DFT results

formula	symmetry	method	result
BaCuTe₂O₇	Ama2, orthorhombic	r2SCAN meta-GGA	net spin moment 0.00 μ_B/atom
PtP₂S₆	C2, monoclinic	r2SCAN and r2SCAN+rVV10	static k value 9.4
AgMg₂GaS₄	I4̄2m, tetragonal	r2SCAN meta-GGA	average Ag vibrational frequency ωav 69 cm^-1; average Mg vibrational frequency ωav 257 cm^-1; average Ga vibrational frequency ωav 183 cm^-1; average S vibrational frequency ωav 253 cm^-1
Sr₃Gd₄O₉	R3, rhombohedral	r2SCAN and HSE06	largest longitudinal piezoelectric stress constant 0.65 C m⁻²; maximum longitudinal piezoelectric coefficient d33* 3.9 pC/N; maximum shear piezoelectric response d_shear 7.5 pC/N; magnitude of dh 1.6 pC/N; highest longitudinal piezoelectric coefficient g 22.4 mV m/N; largest electromechanical coupling k_t² 1.0 %